When LaScS3 (Pnma, No. 62) is calculated with DD-r²SCANH with spin-orbit coupling, the calculated band gap is 2.98 eV.
When ikunolite (Bi4S3) (R-3m, No. 166) is calculated with r²SCAN+rVV10, the ΔEf is -0.28 eV atom⁻¹.
When CuAu-ordered GaAlAs2 (P-4m2, No. 115) is calculated with r²SCANh, the average volume per atom is 22.7 Å^3/atom.
We ran optB86b-vdW on (NO2)PtF6 (Cmmm) and found that its average volume per atom is 13.1 Å^3/atom.
We ran r²SCAN+rVV10 on NaIn2Sn3 (P-3m1) and found that its ΔEf is -0.04 eV atom⁻¹.
When MgSb2O6 (P4_2/mnm, No. 136) (temperature: 300, mass of: Sb, mass: 180.9) is calculated with Boltzmann equation in PET-MAD, on a structure that the potential relaxed and DFT didn't, with Sb's mass set to 180.9, the direction-averaged lattice thermal conductivity κ_lat at 300 K from the phonon BTE with a machine learning potential and one element's atomic mass altered is 26.55 W m-1 K-1, the largest principal value of the MLIP-BTE lattice thermal conductivity tensor at 300 K after mass substitution on one element is 28.33 W m-1 K-1, the phonon thermal conductivity κph in the lowest-κ direction at 300 K, from the Boltzmann equation with an ML potential and a modified mass for one element is 25.66 W m-1 K-1, the κL,max/κL,min at 300 K with the mass of one element altered (MLIP, BTE) is 1.10, the MLIP-BTE mean phonon thermal conductivity κph at 300 K with no isotopic disorder and the atomic mass of one element replaced is 26.96 W m-1 K-1 and the MLIP-BTE average phonon linewidth normalized by frequency at 300 K with mass substitution on one element is 0.81 %.
We ran strained cells' stresses (r²SCAN+rVV10) on Bi2SnS4 (R-3m, No. 166) and found that its longitudinal elastic modulus (AMSET input) is 70 GPa.
We ran Boltzmann equation in r²SCAN+rVV10 on NaInSn2 (P2_12_12_1, No. 19) and found that its fraction of the phonon thermal conductivity carried by interband tunneling at 300 K (r2SCAN BTE) is 15.00 %, its r2SCAN Boltzmann-transport lattice thermal conductivity anisotropy (highest/lowest direction) at 300 K is 1.38, its smallest eigenvalue of the κL tensor at 300 K (r2SCAN-BTE) is 0.78 W m-1 K-1, its mean relative spectral width of the phonon modes at 300 K from Boltzmann transport theory at the r²SCAN level is 3.90 % and its orientation-averaged phonon thermal conductivity at 300 K from r²SCAN Boltzmann transport calculations is 0.89 W m-1 K-1.